Calculated properties

Ag3Au7Zn2 (space group P2/m, monoclinic) by r2SCAN => resistivity–mean free path product along the worst axis 22.8 ×10⁻¹⁶ Ω m²
AgIn8Ga2 (space group Immm, orthorhombic) by r2SCAN => resistivity–mean free path product along the worst axis 10.4 ×10⁻¹⁶ Ω m²
Ba7PtAu3 (space group Cm, monoclinic) by r2SCAN => resistivity–mean free path product along the worst axis 51.9 ×10⁻¹⁶ Ω m²
Au4ZnGa (space group Cmc2_1, orthorhombic) by r2SCAN => resistivity–mean free path product along the worst axis 18.3 ×10⁻¹⁶ Ω m²
Ti3Ni2IrGa3 (space group P-62m) by r2SCAN => resistivity–mean free path product along the worst axis 82.2 ×10⁻¹⁶ Ω m², spin polarization of the current 16 %
Pd3Bi2As (space group Cmc2_1, orthorhombic) by r2SCAN => resistivity–mean free path product along the worst axis 29.0 ×10⁻¹⁶ Ω m²
YPd5Al (space group P4/mmm, tetragonal) by r2SCAN => resistivity–mean free path product along the worst axis 18.5 ×10⁻¹⁶ Ω m²
Ag2Au4In (space group I4/mmm, tetragonal) by r2SCAN => resistivity–mean free path product along the worst axis 11.9 ×10⁻¹⁶ Ω m²
Ag6SnSb (space group Pmm2, orthorhombic) by r2SCAN => resistivity–mean free path product along the worst axis 23.6 ×10⁻¹⁶ Ω m²
Cu14AgGa (space group Amm2) by r2SCAN => resistivity–mean free path product along the worst axis 9.61 ×10⁻¹⁶ Ω m²
HfTi2Al5 (space group I4/mmm, tetragonal) by r2SCAN => resistivity–mean free path product along the worst axis 20.7 ×10⁻¹⁶ Ω m²
In7Sn3Bi2 (space group P2/m, monoclinic) by r2SCAN => resistivity–mean free path product along the worst axis 12.5 ×10⁻¹⁶ Ω m²